First-principles data

At the DFT (r2SCAN) level, the triclinic SnNi$_8$As$_2$(100) surface (P$\bar{1}$, triclinic) (film thickness 12.3 Å) shows a density of states within about 0.2 eV of the Fermi level of 0.677 states/eV per atom.
According to hybrid DFT (HSE06), a neutral Ga-on-Al antisite (site 3 of 3) in InGa3Al4As8 (C2) (32-atom cell, from the pure elements) (remark: doubtful: it includes the strain energy of another functional's geometry) has a defect formation energy of 0.34 eV.
According to HSE12s, the $\mathrm{Zn_{Fe}}$ defect in tetragonal In$_2$FeSe$_4$ (I$\bar{4}$2m, tetragonal) (1/5 substitution) has a net spin moment of the cell of 16 μB and a largest spin moment on one atom of 3.651 μB.
According to r2SCAN+SOC, a neutral V-on-Ru antisite in V7Ru (Im-3m) (32-atom cell, Ru-rich) (remark: doubtful: it includes the strain energy of another functional's geometry) has a defect formation energy of 1.51 eV.
At the DFT (r2SCAN) level, YZnIn6 (P4/mmm) shows a lattice constant a of 6.673 Å and a lattice constant c of 4.329 Å.
At the DFT (r2SCAN) level, La substituting for Sc (site 1 of 2) in Sc3Te4 (Cmmm) (1 in 12) shows a lattice constant a of 8.383 Å, a lattice constant b of 11.62 Å, a lattice constant c of 4.182 Å, a mean distance from the doped site to its 6 nearest neighbours of 3.166 Å and a change in volume per atom of 1.901 %.
According to hybrid DFT (HSE06), the (010) surface of Sr2ZnGeN (P21/m) (3.8 Å film) has an electron affinity of 1.70 eV.
According to MACE-MPA-0 (machine-learned potential), the $\mathrm{V_{O}}^{×}$ defect (site 3 of 3) in keatite (SiO$_2$) (O-rich case, periodic cell with 36 atoms) has a defect formation energy of 5.86 eV.